Simulation summary

r²SCAN gives Ca3Al2(SeO3)6 (space group No. 167) a formation energy of -1.9 eV/atom.
r²SCAN gives alpha-Li4Zn(PO4)2 a formation energy of -2.5 eV/atom.
r²SCAN gives NaPb2GaO6 (space group No. 146) an electron density of states mass of 0.26 m_e, an effective density of conduction states at 300 K of 3.2e+18 per cm³, a distance to the next conduction band of 3.48 eV, a hole mass of 5.6 m_e, a hole density of states mass of 17 m_e and an effective density of valence states at 300 K of 1.7e+21 per cm³.
r²SCAN predicts that Y2Au3Zn9 (space group No. 63) has an electrons per atom (filled shells, Y 4d) of 2.7, a band centre from the Fermi level (filled shells, Y 4d) of -2.27 eV, an electrons per atom (filled shells, Au 5d) of 9.7, a band centre from the Fermi level (filled shells, Au 5d) of -5.24 eV, an electrons per atom (filled shells, Zn 3d) of 10 and a band centre from the Fermi level (filled shells, Zn 3d) of -7.61 eV.